Computed values

Formula & Symmetry & Functional & Electronic density of states near the Fermi level (within about 0.4 eV) [states/eV per atom] & Degree of spin polarisation around EF [%] & Highest spin moment of any atom [μ_B] \\
\hline
ZrIrCo4 & F-43m & r2SCAN & 0.989 & -54.30 & 1.869 \\